Computed values

| Crystal | Space group | System | Theory | Remark | Result |
|---|---|---|---|---|---|
| an O vacancy with added 2 H near the interface of HfO2 on GaN(0001) | - | 0.8 Å into the amorphous HfO2 from interface 1, the Ga face, (0001), of GaN against HfO2 | r²SCAN | one site in one model; includes a wider rearrangement of the stack; a lower structure may be missing; the passivant doesn't stay bonded at the defect; not checked against measurements | E$_{bind}$ (positive = bound) referenced to 2 H atoms in vacuum, E$_F$ = E$_V$ of GaN 7.10 eV |
| (Be, Sn)-codoped AlN in the rocksalt structure (12.5% and 12.5% of cation sites, respectively) | - | stress-free, one quasi-random Al36Be6Sn6N48 cell | r²SCAN+rVV10 | - | effective coordination number of aluminum 5.8; d$_{mean}$(Al), bond length 2.030 Å; effective coordination number of tin 5.9; d$_{mean}$(Sn), bond length 2.125 Å; effective coordination number of beryllium 3.0; d$_{mean}$(Be), bond length 1.738 Å |
| gaseous SiF2Cl2 | - | name: dichlorodifluorosilane | G0W0@ωB97X-D3(BJ)//ωB97X-D3(BJ) | - | ionization energy of occupied level 1, counted from the highest, degenerate levels grouped 12.7 eV; ionization energy of occupied level 2, counted from the highest, degenerate levels grouped 13.0 eV; ionization energy of occupied level 3, counted from the highest, degenerate levels grouped 13.5 eV; ionization energy of occupied level 4, counted from the highest, degenerate levels grouped 13.7 eV; ionization energy of occupied level 5, counted from the highest, degenerate levels grouped 14.7 eV; ionization energy of occupied level 6, counted from the highest, degenerate levels grouped 16.1 eV |
| a-HfO$_2$ and a-SiO$_2$ between two TiN(001) electrodes (+1.7 O/nm²) | - | added Cl atom (bonded to 2 Hf at 2.35 to 2.51 Å and 1 Ti at 2.69 Å; 2.4 Å into the amorphous HfO2 from the electrode's outer plane) at Cl on O's site (2.4 Å into the amorphous HfO2 from the electrode's outer plane) in a stack | r²SCAN ΔSCF | atoms' shifts narrowly missed their lab check; one small model of the interface; the stack has a lower, rebuilt form; includes a wider rearrangement of the stack; the oxide's binding energies are probably too high | Fermi-level-referenced Cl 2p3/2 binding energy (calibrated with one measured line) 200.61 eV |
| FeNi | P4/mmm | (001) surface, L10 structure, 17.7 Å slab, relaxed in the 1×1 cell, cut between atomic planes 1.77 Å apart, with Ni outermost on one side and Fe on the other, on the side cut with Fe outermost, for the outermost Fe atom | PBEsol | - | outward relaxation relative to the bulk-terminated position -0.01 Å; magnitude of the lateral shift from the unrelaxed bulk position 0.00 Å; q$_{Bader}$ 0.12 e; d$_{min}$(Fe-Ni) 2.465 Å; local magnetic moment 2.71 μ_B |
| gaseous Pt(CO)2(NMe3) | - | name: dicarbonyl(trimethylamine)platinum | PBE0-D3(BJ)//ωB97X-D3(BJ) | not checked against measurements | ionization energy without geometry relaxation 7.93 eV; adiabatic ionisation energy 7.14 eV; adiabatic electron affinity EA_ad (anion fragments into a weakly bound complex) 0.67 eV; negative-ion vertical detachment energy (ion made up of loosely held fragments) 1.30 eV |
| N$_2$H$_4$* on bixbyite In$_2$O$_3$(111) fluorinated with 3.4 bridging F per nm² | - | coverage 0.56 per nm², intact | rev-vdW-DF2//r²SCAN+rVV10 | not checked against measurements | electronic adsorption energy ΔE$_{ads}$, exothermic negative -1.53 eV |
| Si-on-Ga substitution near the SiO$_2$/polar GaN interfaces | - | 3.3 Å into the GaN from interface 1, the Ga face, (0001), of GaN against SiO2, at a site bonded to 4 N | HISS | one site in one model; the same calculation in HSE06 missed its lab check | +1/0 CTL relative to the GaN VBM 3.42 eV |
| reaction 5 TiCpCl3(g) + 63/2 SiH2I2(g) → Ti5Si3(s) + 5 CpH(g) + 21 SiHI3(g) + 15/2 SiCl2(g) + 37/2 H2(g) | - | - | optB88-vdW//rev-vdW-DF2 | this method missed its lab check, putting depositions too far uphill | ΔE$_{el}$ for the reaction 16.86 eV; free energy change of the reaction at 200 °C, 1 bar of each gas 7.72 eV; free energy change of the reaction at 300 °C, 1 bar of each gas 6.00 eV; free energy change of the reaction at 400 °C, 1 bar of each gas 4.24 eV |
| a-InGaZnO$_4$ with 6.9 surface OH sites per nm² | - | band of the antisymmetric Si-O stretch of O bonded to C and Si (mixed with the O-C stretch of CH2 bonded to C and O; skeletal bend at Si bonded to four O; one mode per cell) at the reacting site after the step O-H* + Si(OEt)4 → O-Si(OEt)3* + EtOH, 1.2 nm² cell | PBEsol | one small patch, and a learned potential made the glass; the product may have lower forms | mean bond length ⟨r⟩ of the stretching bonds 1.657 Å |
| cyclo[C(CHCH$_2$)CHCHCHCH](ads) + O(ads) → cyclo[C(CHCH)CHCHCHCH](ads) + OH(ads) on Rh(100) | - | - | optB88-vdW//rev-vdW-DF2 | the same calculation in rev-vdW-DF2 missed its lab check | activation energy relative to the separately adsorbed reactants 1.33 eV |
| diamond-cubic Ge | Fd-3m | In on Ge's site next to S on Ge's site, at the measured lattice, charge 0, spin 1/2, about C3v symmetry, nucleus: Ge with 4 Ge at 2.45 Å, 7.93 Å from the atom with the most spin, mean of 6 alike | HSE06 | the cell is far too small for this state; sensitive to the k-mesh | Voronoi spin population of the atom 0.008 electrons; integrated s spin density inside the atomic PAW sphere 0.003 electrons; local p-channel spin population (PAW-sphere projection) 0.001 electrons |
| bilayer of GaSe-type GaInS2 (S-In-Ga-S from the bottom) on PtSe2 sliding from AbC AbbA to AbC BccB stacking | - | sites lettered from the bottom, anions in capitals, strained to a common lattice | LDA | not checked against measurements | peak interlayer shear stress (out of AbC AbbA stacking) 507 MPa |
| amorphous oxide with a metal composition of In:Ga:Zn = 1:4:1 | - | O atom (bonded to 2 Ga and 2 Zn; 3.64 Å from the defect) at an O vacancy (charge +2; the missing O was bonded to 1 In and 3 Ga; nearest metals Ga at 2.1 Å, Ga at 2.2 Å, Ga at 2.3 Å, In at 2.5 Å and Ga at 3.1 Å) | r²SCAN | not checked against measurements; a learned potential made the glass; includes a lasting rearrangement of the glass; without the cell's charged background, about 0.2 eV higher per unit of positive charge; with the core hole its sign may differ | initial-state contribution to the O 1s binding energy shift from the average over O atoms in the defect-free film -0.32 eV; ΔE$_B$(O 1s, initial state) with respect to the same site in the defect-free cell -0.07 eV |
| Si dangling bond back-bonded to three Si atoms near the HfO$_2$/Si(001) interface | - | 0.7 Å into the Si from interface 2, the lower (001) face of Si against HfO2, total charge -1, reaction: Si-H → H in one of that atom's back bonds | r²SCAN + harmonic transition-state theory | one path at one site in one model; a carrier stays in the bands, so the reacting atoms have another charge; only H's modes are counted; no tunnelling; the same calculation in HSE06 missed its lab check | deuterium kinetic isotope effect (k$_H$/k$_D$) on the forward rate constant at 125 °C 1.5; deuterium kinetic isotope effect (k$_H$/k$_D$) on the forward rate constant at 400 °C 1.4; hydrogen-to-deuterium isotope effect on the backward reaction rate at 125 °C 1.5; hydrogen-to-deuterium isotope effect on the backward reaction rate at 400 °C 1.4 |
| gas-phase dissociative electron attachment e⁻ + YCp2(SiH3) → YCp(SiH3)⁻ + Cp | - | - | ωB97M-V//ωB97X-D3(BJ) | not checked against measurements | minimum energy thermochemically required for the reaction at 0 K 3.89 eV |
| pristine monoclinic ZrO$_2$($\bar{1}$11) | - | surface Zr atom (bonded to 7 O, and to F of the adsorbate; 1.4 Å below the adsorbate-free surface's top heavy atom) beside reacted CF2 (split into CF (on O and Zr) and F (on Zr)), coverage 0.75 per nm² | HSE06 ΔSCF on r²SCAN+rVV10 geometries | its lab check passed, but had no case like this; its calibration, in a metal, may not carry over; other products may be lower; less sure for a transition metal in a compound | Zr 3d5/2 core-level binding energy (CLBE, from the surface's pre-adsorption vacuum level, aligned to one measured peak) 186.52 eV |
| ($\bar{1}$11) HfF$_4$ | - | reaction HfH* + 3 F* → Hf vacancy + HfHF3(g) at a top Hf atom (originally bonded to 6 F), 1.78 nm² cell | r²SCAN+rVV10 | not checked against measurements | desorption energy (E$_{des}$) of the etch product 3.00 eV |
| F on O's site in amorphous In-Ga oxide (In:Ga = 1:1) | - | at an O site originally bonded to Ga at 1.88 Å, Ga at 1.93 Å, In at 2.17 Å | HSE06 | a learned potential made the glass; not checked against measurements; one site in one model; includes a lasting rearrangement of the glass | Fermi level, counted upwards from the conduction band minimum, at which the ion takes two electrons and parts into a neutral O vacancy and a distant ion (charge +1) 0.87 eV |
| amorphous indium aluminum zinc oxide (In:Al:Zn = 3:1:2 in atomic ratio) with interstitial hydrogen | - | mean over sites | HSE06 (relaxed in HSE06) | a learned potential made the glass; not checked against measurements | lowest single-hop barrier for proton transfer to another O, charge +1 0.68 eV |
| a layer of atomic F on the Pt(111) surface | - | 4.2 F atoms/nm² | r²SCAN+rVV10 on rescaled rev-vdW-DF2 geometries | the same calculation in rev-vdW-DF2 missed its lab check on pure metals | average binding energy per F with μ_F = E(HF, g) − ½ E(H$_2$, g), negative if exothermic 0.68 eV |
| otherwise H-terminated Si(001)-(2×1) | - | reaction Si(SiH3)4(g) → Si(SiH3)3* + SiH3* (dissociative adsorption) at neighbouring atoms of two dimers in one row (bare Si and bare Si), 2.36 nm² cell | RPBE//r²SCAN+rVV10 | r2SCAN+rVV10 missed its lab check on barriers; a lower path may exist | activation barrier relative to the adsorbed state 0.73 eV; transition-state energy relative to the separated reactants 1.20 eV; backward reaction barrier 2.60 eV; energetic span of the reaction path (largest rise from any state to a later one) 1.20 eV |
| monoclinic hafnium dioxide | - | Si atom occupying a Hf lattice site next to a Si atom occupying a Hf lattice site, charge -1, spin 1/2, about C1 symmetry, nucleus: Si with 4 O at 1.66 to 1.72 Å, part of the defect, 3.97 Å from the atom with the most spin | PBEsol on HSE06 geometries | this charge is never the stable one | Voronoi spin population of the atom 0.003 electrons |
| silicon carbodiimide nitride (Si$_2$CN$_4$) | No. 41 | vanadium atom occupying a C lattice site | HSE06 | - | nearest-neighbor V-N distance (charge state -2) 1.72 Å; off-center displacement of V (charge state -2) 1.17 Å; nearest-neighbor V-N distance (charge state -3) 1.68 Å; off-center displacement of V (charge state -3) 1.27 Å; nearest-neighbor V-N distance (charge state -4) 1.73 Å; off-center displacement of V (charge state -4) 1.21 Å |
| the gas-phase protolysis Si(CH3)3(N(CH3)2) + HBr → SiBr(CH3)3 + HN(CH3)2 | - | - | ωB97X-D3(BJ) | - | length of the first reactant's silicon–nitrogen bond undergoing reaction 1.74 Å; MBO of the reacting Si–N bond in reactant 1 1.07; q$_{Hirshfeld}$(Si) in the first reactant 0.41 e; R_H–Br (reacting bond in reactant 2) 1.42 Å; H–Br Mayer bond order in the second reactant (reacting bond) 0.99 |
| second intermediate in the aqueous cleavage of the Si-O bond of SiF3-OSi(NH2)3 (a cluster model of silicon oxynitride) by H3PO4 | - | 3 further explicit waters, etchant at 1 mol/L, associative path; at this point: adduct | B3LYP-D4/C-PCM | - | interatomic distance r(Si-O) for the bond to the departing group 1.749 Å |
| reaction ScCp3* → Sc(cyclo[CCHCHCHCH])Cp2* + H* on Al/Sc-terminated Al3Sc(111) precovered with 2.5 CH3CH(CH2)CH3 per nm² | - | 2.03 nm² cell | rev-vdW-DF2 | - | C-H separation at the saddle point for the dissociating bond 1.66 Å; magnitude of the imaginary vibrational wavenumber at the saddle point, slab kept rigid 602 1/cm; net Bader charge of the adsorbate at the transition state -1.09 e; ZPE correction to the forward barrier -0.19 eV |
| α-cristobalite SiO$_2$(101) with a single-silanol density of 4.9 nm⁻² | - | reaction O-GeH3* + NH3 → O-GeH2(NH2)* + H2 (co-reactant's ligand exchange; following O-H* + Ge2H6 → O-GeH3* + GeH4; the grafted Ge is bonded to one O of the surface; GeH3 = germyl), 1.63 nm² cell | transition-state theory on HSE06-D3(BJ)//r²SCAN+rVV10 with a CCSD(T) cluster correction | r2SCAN+rVV10 missed its lab check on barriers | base-10 logarithm of the forward reaction rate constant (s⁻¹) from the adsorbed complex at 300 °C -6.5; base-10 logarithm of the forward reaction rate constant (s⁻¹) from the adsorbed complex at 400 °C -4.0 |
| Si on Ga's site near the interface of Al2O3 on cation-terminated In0.5Ga0.5As(001) | - | 3.7 Å into the In0.5Ga0.5As from interface 1, the upper cation-terminated (001) face of In0.5Ga0.5As against Al2O3 | TASK | one site in one model; one charge is only metastable; includes a wider rearrangement of the stack; the same calculation in HSE06 missed its lab check | +1/0 CTL relative to the In$_{0.5}$Ga$_{0.5}$As VBM 0.95 eV; +1/-1 CTL relative to the In$_{0.5}$Ga$_{0.5}$As VBM 1.03 eV; 0/-1 CTL relative to the In$_{0.5}$Ga$_{0.5}$As VBM 1.11 eV |
| HfO$_2$ on In$_3$GaZn$_2$O$_8$ (both amorphous) | - | Hf atom (bonded to 6 O at 1.98 to 2.26 Å; 2.6 Å from the defect's centre; 3.0 Å into the amorphous HfO2 from the interface) at interstitial H (charge +1; 0.7 Å into the amorphous HfO2 from the interface) in a stack | PBEsol ΔSCF on HSE06 geometries | atoms' shifts narrowly missed their lab check; one small model of the interface; the frozen core made Hf's shifts 21% too large in test molecules | Hf 4f core-level shift with respect to the mean binding energy in the interior of a-HfO$_2$ without the defect 0.43 eV; ΔE$_{init}$(Hf 4f) relative to the mean binding energy inside defect-free a-HfO$_2$ 0.37 eV; Hf 4f final-state shift, referenced to the mean peak position in the interior of the pristine amorphous HfO$_2$ 0.06 eV |
| β-Ga$_2$O$_3$ (space group C2/m) doped with 3.2×10²¹ cm⁻³ Ta (8.33% substitution on the Ga sublattice) | - | periodic array of neutral dopants, site beside 6 O, at the undoped r2SCAN lattice, site symmetry m | r²SCAN | the same calculation in HSE06 missed its lab check; dopant states pin the Fermi level, so the carrier count is an estimate | relative SOC correction to m$_{opt}$ for the undoped host with rigid bands at the same electron concentration n 0.0 % |
| ordered Hf$_{0.5}$Zr$_{0.5}$O$_2$ | No. 4 | Pb atom occupying a Zr lattice site, an ordered alloy | r²SCAN | this charge state isn't settled | net atomic charge of Pb from Bader analysis, defect charge state +2 2.19 e |